compound, symmetry, system, theory, reflectance at 589 nm [%], refractive index at a wavelength of 589 nm, extinction coefficient at 589 nm, refractive index at a wavelength of 193 nm, extinction coefficient at 193 nm
tetragonal CdNi₆Ta, P4/mmm, (001) in-plane biaxial strain of -2%, BEEF-vdW, 61.36, 3.022, 3.887, 1.256, 1.904
rhombohedral MoV₂TiO₆, R3, -, PBEsol, 52.34, 2.620, 2.981, 2.275, 1.016